DFT results

| crystal | symmetry | case | method | remark | result |
|---|---|---|---|---|---|
| bixbyite In2O3 | Ia-3 | Mn on In's site, on the 24d site with 6 O neighbours at a mean 2.19 Å | DFT-HSE06 | less sure for a partly filled d or f shell; a charge may not be stable; the carriers may be the host's own; the host's gap may be too narrow; this method missed its lab check | (1+/2+) defect level above the top of the valence band 0.11 eV; (1+/2+) defect level below the bottom of the conduction band 2.49 eV |
| the gas-phase dissociative electron attachment e⁻ + ZrI3 → ZrI2⁻ + I | - | - | B2GP-PLYP-D3(BJ)//ωB97X-D3(BJ) | not checked against measurements; includes a large, rough spin-orbit shift; a ground state's spin is unsure | 0 K thermochemical limit for the reaction 2.28 eV |
| amorphous In-Ga-Zn oxide (In:Ga:Zn = 1:2:1) | - | O atom (neighbours Ga at 1.92 Å (which has 4 O), In at 2.14 Å (4 O), In at 2.17 Å (6 O); 1.97 Å from the defect) at an O vacancy holding one H (charge 0; as H on metal; the missing O was bonded to 1 In and 2 Ga; nearest metals In at 1.7 Å, Ga at 1.8 Å, In at 2.7 Å, Ga at 2.8 Å and Ga at 3.3 Å) | HSE06 on r²SCAN geometries | a learned potential made the glass; it may ionize in a larger cell; this form is never the stable one in HSE06 | site-projected s spin magnetisation (PAW sphere) 0.009 electrons; p-projected spin density integrated over the atomic PAW sphere 0.081 electrons |
| wurtzite ZnO | P6<sub>3</sub>mc, no. 186 | Li<sub>Zn</sub>-Sn<sub>Zn</sub> pair, charge +1, atom: O with 1 Sn at 1.97 Å, 2 Zn at 1.98 Å and 1 Li at 2.07 Å, 2.0 Å from the defect | DFT-r2SCAN | - | ground-state Bader charge of O -1.29 e; defect-induced change in the Bader charge on oxygen -0.02 e |
| F-loss channel forming RuH<sub>2</sub>⁻ in DEA to gaseous RuH<sub>2</sub>F | - | - | CCSD(T)//ωB97X-D3(BJ) | not checked against measurements; a species has a lower, rearranged form | 0 K thermochemical limit for the reaction 3.10 eV |
| 2H-MoS<sub>2</sub> (P63/mmc) containing 2.3×10²¹ cm⁻³ substitutional Ta_Mo defects (12.5% of Mo sites) | - | ordered uncharged dopants in a bulk layered crystal, r2SCAN+rVV10-optimized lattice of the undoped material, spin-orbit effects ignored | TASK on r²SCAN+rVV10 geometries | not checked against measurements | number of free holes contributed by each dopant atom 1 |
| MoO(C<sub>2</sub>H<sub>5</sub>)Cl<sub>2</sub>* dissociation to MoO(C<sub>2</sub>H<sub>4</sub>)Cl<sub>2</sub>* + H* at the (110) surface of molybdenum | - | - | harmonic transition-state theory on r²SCAN+rVV10//rev-vdW-DF2 | the same calculation in rev-vdW-DF2 missed its lab check on barriers | log10(k<sub>f</sub>/s⁻¹) at 200 °C 8.9; log10(k<sub>f</sub>/s⁻¹) at 300 °C 9.6; log10(k<sub>f</sub>/s⁻¹) at 400 °C 10.1; 300 °C reverse rate constant per site at unit coverages, log10(k/s⁻¹) 2.7 |
| Ru(0001) with a terrace Br density of 1.0 per nm² | - | etch step *RuBr + *Br → RuBr2(g) (the Ru is an adatom, and takes Br from the terrace), cell area 1.01 nm² | rev-vdW-DF2//r²SCAN+rVV10 | not checked against measurements; its electronic state is in doubt; the open-shell product is less sure | reaction energy including product desorption 5.50 eV |
| amorphous In-Zn oxide (In:Zn = 1:5) | - | O atom (neighbours Zn at 1.82 Å (which has 3 O), Zn at 1.96 Å (4 O), Zn at 1.99 Å (5 O); 2.85 Å from the defect) with the most spin in its sphere at an O vacancy (charge +1; the missing O was bonded to 1 In and 4 Zn; nearest metals Zn at 2.0 Å, Zn at 2.0 Å, Zn at 2.0 Å, In at 2.5 Å and Zn at 2.7 Å) | DFT-r2SCAN | a learned potential made the glass; it may ionize in a larger cell; this form is never the stable one in HSE06 | site-projected s spin magnetisation (PAW sphere) 0.005 electrons; p-projected spin density integrated over the atomic PAW sphere 0.086 electrons |
| cubic RuAl | Pm-3m, no. 221 | free-standing (100) nanofilm (thickness 0.75 nm), ordered array of 5.6 fluorine adatoms per nm² on the upper face of 5 atomic layers ending in aluminum on both sides | DFT-r2SCAN | - | F height above the topmost atom of the film 1.68 Å; shortest F–Al adsorbate–substrate distance 1.68 Å |
| [SnF<sub>4</sub>]2- in aqueous media | - | disphenoidal geometry, multiplicity 1 | ωB97M-V/SMD//B3LYP-D4 with 12 explicit outer waters | - | net intrinsic atomic orbital charge of the outer-sphere water molecules -0.53 e |
| (100)-oriented β-ZrF<sub>4</sub> surface | - | reaction ZrBr* + F* + SiBr4(g) → ZrBr2* + SiFBr3(g) at a top Zr atom (originally bonded to 6 F), cell area 1.54 nm² | ωB97M-V//r²SCAN+rVV10 | not checked against measurements; a state may be metastable | reaction energy ΔE for taking up the ligand -0.21 eV |